amorphous InGaZnO4 (cooled at 3 K/ps), In atom (bonded to 6 O; 3.33 Å from the defect) at an O vacancy holding one H (charge +1; as H on metal; the missing O was bonded to 3 Ga; nearest metals Ga at 1.6 Å, Ga at 2.1 Å, Ga at 2.7 Å, Ga at 2.8 Å and In at 3.3 Å)
functional: r²SCAN
remark: not checked against measurements; a learned potential made the glass; includes a lasting rearrangement of the glass; without the cell's charged background, about 0.2 eV higher per unit of positive charge; with the core hole its sign may differ
initial-state In 1s binding-energy shift (relative to its element's mean in the defect-free film): -0.10 eV
initial-state In 1s binding-energy shift (relative to the same atom without the defect): 0.15 eV